a trirutile Cr2TeO6(001) slab (slab thickness = 9.1 Å) was studied in DFT-HSE06, where its VBM depth below vacuum equals 8.15 eV. an InGaSb2(110) slab in No. 31 (slab thickness = 8.7 Å) was studied in DFT-r2SCAN, where its VBM depth below vacuum equals 4.83 eV. A freestanding sheet of Mo2S2SeTe was studied in DFT-HSE06 (remark: doubtful), where its VBM depth below vacuum equals 5.42 eV. Within DFT (LDA), a freestanding sheet of As2SSe2 in No. 166 (layer count 1) is found to have a VBM depth below vacuum of 5.47 eV. A sheet of ScSb5Se6Te3 in Cm (2 layers) was studied in HISS (remark: doubtful), where its VBM depth below vacuum equals 4.30 eV. Within DFT-PBEsol, a sheet of W2Mo3S2Se8 is found to have a VBM depth below vacuum of 5.36 eV. Within DFT-PBEsol, a NaSO4(001) slab in No. 2 (slab thickness = 5.8 Å) is found to have a VBM depth below vacuum of 7.18 eV. Within DFT-PBEsol, a sheet of InGa3Se3S is found to have a VBM depth below vacuum of 5.93 eV. A freestanding sheet of Li2ReBr6 in No. 162 (thickness of 2 layers) was studied in DFT-PBEsol (remark: not the ground state), where its VBM depth below vacuum equals 6.33 eV. a RbSr2BiO5(100) slab in No. 71 (slab thickness = 4.2 Å) was studied in HISS+SOC, where its VBM depth below vacuum equals 5.71 eV. Within EV93, a freestanding sheet of orthorhombic silicon diphosphide in No. 62 (thickness of 2 layers) is found to have a VBM depth below vacuum of 5.42 eV. The (110) surface of β-cristobalite-type GeO2 in I-42d (9.0 Å film) was studied in DFT-r2SCAN, where its VBM depth below vacuum equals 8.46 eV. Within rMS-RPBEl, an InAl4PAs4(010) slab in No. 8 (slab thickness = 6.1 Å) is found to have a VBM depth below vacuum of 5.36 eV. Within r²SCAN+rVV10, a Rb2PdCl3I(110) slab in No. 38 (slab thickness = 4.1 Å) is found to have a VBM depth below vacuum of 5.84 eV. Within DFT-PBEsol, a MgHgO2(001) slab in No. 15 (slab thickness = 8.0 Å) is found to have a VBM depth below vacuum of 5.84 eV. Within DFT-r2SCAN, a freestanding sheet of Mo2Te3Se (remark: doubtful) is found to have a VBM depth below vacuum of 4.98 eV.